- gas-phase dissociation BH2(OtBu)⁺ → BH2⁺ + OtBu: ωB97M-V//ωB97X-D3(BJ) (remark: not checked against measurements) dissociation energy at 0 K 4.48 eV
- loss of one H atom from adsorbed CHCCCH to the Ru(10-15) surface, leaving CHCCC* and H*: rev-vdW-DF2 C-H distance in the transition state (breaking bond) 1.56 Å, magnitude of the transition state's imaginary frequency (rigid slab) 833 cm-1, net Bader charge on the adsorbate in the transition state -1.06 e, zero-point correction to the forward barrier -0.15 eV
- the gas-phase reaction WOCl4(PMe3) → WOCl4 + PMe3: a collision-limit estimate on PBE0-D3(BJ) (remark: not checked against measurements) log10 of an upper bound on the high-pressure rate constant in s⁻¹ (200 °C) 6.5, log10 of an upper bound on the high-pressure rate constant in s⁻¹ (300 °C) 8.6, log10 of an upper bound on the high-pressure rate constant in s⁻¹ (400 °C) 10.0
- methylated silica glass (SiCOH) with three Si atoms for every two methyl groups (simulation cell Si₂₇C₁₈O₄₅H₅₄), reaction Si-O + H2O → Si-OH + H-O of one molecule with one Si-O bond, at one 1.61 Å bond picked for a low transition state, with the attacked Si bonded to 4 O, and the leaving O to 2 Si at an angle of 133° to the bond: PBE0-D3(BJ) on r²SCAN+rVV10 geometries (remark: not checked against measurements; the glass is a bond-switching model) energy of the molecule beside the bond before it reacts (relative to the free gas and the empty glass) -0.11 eV
- clean W(110), reaction Mo(MeCp)(CO)2(NO) → O* + C8H7MoNO2* (Mo(MeCp)(CO)2(NO) = dicarbonyl(methylcyclopentadienyl)(nitrosyl)molybdenum) at a full inhibitor layer of butanethiol (bound by BuSH → C4H9* + S* + ½ H2; 2.7 per nm²), 1.48 nm² cell: rev-vdW-DF2//r²SCAN+rVV10 (remark: not checked against measurements; the inhibitors move aside, over an unknown barrier) reaction energy (from the separated reactants to the adsorbed products) -4.26 eV
- wurtzite Al₀.₇₅Sc₀.₂₅N doped with Zn on 12.5% of cation sites and charge-compensated by vacancies on 4.17% of the N sites, stress-free, one quasi-random Al30Sc12Zn6N46 cell, uniform polarization reversal through the layered hexagonal structure: r²SCAN+rVV10 (remark: this method missed its lab check; real films switch at far lower fields) intrinsic coercive field from the path's steepest slope (forward) 12.9 MV/cm, intrinsic coercive field from the path's steepest slope (backward) 12.2 MV/cm
- pair of neutral N and Hf atoms in vacuum, lowest electronic state found, head-on collision, by centre-of-mass energy: scalar-relativistic Hartree-Fock (remark: not checked against measurements; lacks spin-orbit coupling, which matters here) distance of closest approach (at 1 eV) 1.432 Å, distance of closest approach (at 3 eV) 1.379 Å, distance of closest approach (at 10 eV) 1.240 Å, distance of closest approach (at 30 eV) 1.067 Å, distance of closest approach (at 100 eV) 0.853 Å
- SiO₂ (amorphous, Si-CH₃ coverage 4.1 nm⁻²), etch step (*O)3Si(CH3) + HF(g) + NH3(g) → (*O)3SiF + CH4(g) + NH3(g) (HF replacing CH3, with NH3 as the proton's relay), at the Si that starts bonded to O at 1.61, O at 1.64, O at 1.66 and C at 1.84 Å, whose 1.84 Å bond breaks, 1.45 nm² cell: r²SCAN+rVV10 (remark: one patch of a glass that a learned potential made; one site of one small amorphous model; the saddle covers only a later part of the step) Si-F distance at the transition state (a bond that the reaction forms) 1.64 Å, N-H distance at the transition state (a bond that the reaction forms) 1.02 Å, C-H distance at the transition state (a bond that the reaction forms) 1.52 Å, F-H distance at the transition state (a bond that the reaction breaks) 2.39 Å, N-H distance at the transition state (a bond that the reaction breaks) 1.21 Å, Si-C distance at the transition state (a bond that the reaction breaks) 2.25 Å
- unsupported (111) nanosheet comprising 5 cationic layers of orthorhombic Pca21-Hf₀.₅Zr₀.₅O₂, polar axis c, Hf and Zr in alternate planes, with 1 × (O added as a peroxide) on each face per 45 Å² cell: one-shot HSE06 on r²SCAN+rVV10 orbitals and geometries (remark: not checked against measurements; includes the effect of the field from its faces' net charge) excess energy per surface area (mean of both faces, relative to the crystal and free O2 at 0 K) 1.413 J/m², energy relative to the bulk monoclinic (P21/c) phase and free O2 at 0 K 466.5 meV per cation, energy change from the bare film (per O added as a peroxide, taking up O2, negative if favorable) 0.334 eV
- Σ29 (423)[11-2] symmetric tilt grain boundary in diamond-cubic C: r²SCAN radius of the largest interstitial hole, to the nearest nucleus 1.84 Å
- Zn and Ti co-doped wurtzite GaN (12.5% and 12.5% of cation sites, respectively), stress-free, one quasi-random Ga36Zn6Ti6N48 cell, single domain: PBEsol (remark: not checked against measurements) piezoelectric constant e33 0.97 C/m², piezoelectric constant e31 -0.45 C/m², piezoelectric constant e15 -0.23 C/m², piezoelectric constant e31,f of a clamped film -0.77 C/m²
- gaseous MnI(CO)4⁺, sextet, cation of: tetracarbonyliodomanganese: ωB97M-V//ωB97X-D3(BJ) (remark: a ground state's spin is unsure) electronic energy of the quartet relative to the sextet 0.46 eV
- dissociative ionization of gas-phase MoSF by electron impact to give MoF⁺ + S + 2e⁻: ωB97M-V//ωB97X-D3(BJ) (remark: not checked against measurements; unsure, as CCSD(T) disagrees) thermochemical threshold energy at 0 K 12.30 eV
- NiAl (space group Pm-3m), Fe on Al's site at the antiphase boundary on (112), with a shift of 1/2[11-1]: r²SCAN (remark: this method probably overstates the magnetism) magnetic moment of Fe (on the site nearest the fault plane) 2.82 μB, magnetic moment of Fe (far from the fault) 3.01 μB
- HCl attack on a Ge(OH)₃-OSiH₃ cluster representing oxidized SiGe with Ge–O bond rupture in aqueous medium, 3 further explicit waters, etchant at 1 mol/L, its parts already together, associative path: DLPNO-CCSD(T)/CBS//B3LYP-D4 plus ωB97M-V/SMD solvation (remark: this method missed its lab check; the change with temperature is unreliable) log10 of the Eyring rate per bond in s⁻¹ (80 °C, 1 mol/L of preassociated etchant) 5.3
- planar-constrained hexagonal h-AlN with 4.17% of the cations replaced by Zn and 4.17% by Zr, stress-free, one quasi-random Al44Zn2Zr2N48 cell: PBEsol (remark: not checked against measurements) energy relative to the wurtzite phase 170.5 meV per formula unit
- reaction Al(dmap)I* → Al(dmap)* + I* on Al-terminated θ-CuAl2(001), dmap: 1-dimethylamino-2-propoxide: optB88-vdW//rev-vdW-DF2 (remark: this method puts whole depositions too far uphill) reaction energy (each species adsorbed separately) 0.41 eV
- indium gallium oxide (amorphous, 2 In per 1 Ga), Ga atom (neighbours O at 1.89, 1.91, 2.02, 2.03, 2.10 and 2.23 Å; nearest metal Ga at 2.99 Å; 2.65 Å from the defect) at interstitial H (charge +1; as a hydroxyl; nearest metals Ga at 2.5 Å, Ga at 2.6 Å, Ga at 2.6 Å, In at 2.8 Å and In at 2.9 Å): r²SCAN ΔSCF (remark: not checked against measurements; a learned potential made the glass; without the cell's charged background, about 0.2 eV higher per unit of positive charge) core-level Ga 2p binding-energy shift (relative to its element's mean in the defect-free film) 0.26 eV
- β-gallia (space group #12), averaged over directions: PBEsol (partly with r²SCAN force constants) + Boltzmann transport (3- and 4-phonon scattering) (remark: not checked against measurements) lattice thermal conductivity at 300 K (isotopically pure) 17.1 W/(m K)
- Heusler InAg₂Li, r2SCAN structure: HSE06 + Boltzmann transport with a constant relaxation time (remark: the same calculation in r2SCAN missed its lab check on Hall coefficients for a constant mean free path) ordinary weak-field Hall coefficient at 295 K (negative if electron-like) 0.623 ×10⁻¹⁰ m³/C
- hydroxylated monoclinic HfO₂ (-111) facet with 2.3 terminal OH and 2.3 μ-OH groups per nm², C atom (bonded to H, 2 C and Hf; one of 5 alike) of intact adsorbed HfCp(NMe2)3, coverage 0.76 per nm²: r²SCAN ΔSCF on r²SCAN+rVV10 geometries (remark: not checked against measurements) core-level C 1s binding-energy shift (relative to C bonded to H, 2 C and Hf in gaseous HfCp(NMe2)3) 0.07 eV, initial-state part of the C 1s shift (relative to C bonded to H, 2 C and Hf in gaseous HfCp(NMe2)3) 0.88 eV, final-state (screening) part of the C 1s shift (relative to C bonded to H, 2 C and Hf in gaseous HfCp(NMe2)3) -0.81 eV
- amorphous InGaZnO4 with 6.9 OH per nm², reaction O-H* + O-Ta(NMe2)4* → (O)2Ta(NMe2)3* + HNMe2 (later ligand exchange; following O-H* + Ta(NMe2)5 → O-Ta(NMe2)4* + HNMe2; the grafted Ta is bonded to two O of the surface), 1.16 nm² cell: transition-state theory on HSE06-D3(BJ)//r²SCAN+rVV10 (remark: r2SCAN+rVV10 missed its lab check on barriers; a higher saddle may lie on the way; one patch of a glass that a learned potential made; the products lie above the transition state) log10 of the rate constant of crossing the barrier in s⁻¹ (100 °C) -1.0, log10 of the rate constant of crossing the barrier in s⁻¹ (200 °C) 1.7, log10 of the rate constant of crossing the barrier in s⁻¹ (300 °C) 3.5, log10 of the rate constant of crossing the barrier in s⁻¹ (400 °C) 4.8
- adsorbed layer of Cl atoms on Si-terminated tetragonal WSi₂(112), 1.24 nm² cell: r²SCAN+rVV10//rev-vdW-DF2 (remark: not checked against measurements; the surface itself rearranges) mean formation energy per adsorbate (6.4 per nm², against Cl2(g)) -2.29 eV, mean formation energy per adsorbate (8.0 per nm², against Cl2(g)) -2.11 eV, mean formation energy per adsorbate (9.6 per nm², against Cl2(g)) -1.98 eV, mean formation energy per adsorbate (10.5 per nm², against Cl2(g)) -1.91 eV
- B-tantalum(V) oxide (space group #15), Ag_Ta defect: DD-RSH-CAM (remark: a further charge may be stable; the carriers may be the host's own; a charge may not be stable) highest stable charge 4 e
- SiHI₂* → SiHI* + I* on the Si-terminated C54-TiSi₂(111) surface: RPBE//rev-vdW-DF2 activation barrier from the adsorbed reactant 0.04 eV
- BCl(OSiH₃) + Cl channel of gas-phase BCl₂(OSiH₃) dissociation: PBE0-D3(BJ)//ωB97X-D3(BJ) (remark: not checked against measurements) bond dissociation energy at 0 K 5.06 eV
- dititanium nitride (space group #136), Coᵢ defect: RPBE on r²SCAN geometries (remark: not checked against measurements) solution energy (against bulk Co) 2.76 eV
- α-Al₂O₃ (surface orientation (0001), no adsorbates), ordered monolayer of the carboxylic acid C9H18O2 (R-COOH → RCOO* + H*, R = octyl, H* on a surface anion), 2.56 molecules per nm², 1 per cell: r²SCAN+rVV10 on rev-vdW-DF2 geometries (remark: this kind of calculation missed its lab check; such changes were mostly too negative) change in work function on coating (the step in the vacuum level, with no band bending) -1.21 eV
- HI/Mo(321): rev-vdW-DF2 shortest bond from adsorbate I to surface Mo 2.86 Å, I-H bond length within the adsorbate 1.73 Å
- lone titanium atom on a free-standing one-layer 1T-ZrS₂ membrane with two S vacancies, one in each face and as near each other as possible: RPBE on r²SCAN+rVV10 geometries (remark: not checked against measurements; the empty opening is metastable) barrier to pass through the sheet from where it lands 1.66 eV, barrier to pass through the sheet from its deepest site 1.72 eV
- AlTiN₂ (space group #141), H bound to the Ti vacancy, H next to 1 N, one Al atom moved from its own site to a site of Ti: r²SCAN (remark: not checked against measurements; the lone vacancy reconstructs, with one Al atom moved from its own site to a site of Ti) binding energy of interstitial H to the vacancy (positive if they attract, without zero-point energy) 2.10 eV, binding energy of interstitial H to the vacancy (positive if they attract, with zero-point energy) 2.07 eV
- a parallel bilayer of ZrSe2 on GaSe in AbbA AbC stacking, sites lettered from the bottom, anions in capitals, strained to a common lattice: r²SCAN+rVV10 (remark: not checked against measurements) energy relative to AbbA BcA stacking 75.42 meV per unit cell, interlayer spacing between the facing atomic planes 3.798 Å, electrostatic potential step (vacuum above minus below) -151.6 mV